crystal  symmetry  theory  density [g/cm³]  mean distance to the nearest neighbour [Å]  lattice constant a [Å]  lattice constant c [Å]  mean distance from the Te site to its first shell of neighbours [Å]
Na₂AgAsTe₄  I-4  DFT-r2SCAN  4.648  2.795  7.999  8.254  2.594